Crystal  Space group  Method  Result  experimental value
rock-salt TiC  Fm-3m  PBE  ΔE$_{f}$ -0.89 eV/atom  formation enthalpy = -184.1 kJ/mol (298.15 K, oxygen bomb calorimetry)
AlBP2  P-4m2  GW (G₀W₀@PBE)  computed minimum direct band gap 1.486 eV  -
rock salt thallium chloride  Fm-3m, no. 225  PBEsol  Poisson's ratio (Voigt–Reuss–Hill average) 0.355  TlCl (CsCl type, Pm-3m): Poisson's ratio = 0.33 (300 K, Hill average from single-crystal constants, ultrasonic pulse)
BeZnSe2  R3m  PBE  computed band-gap energy 2.36 eV  -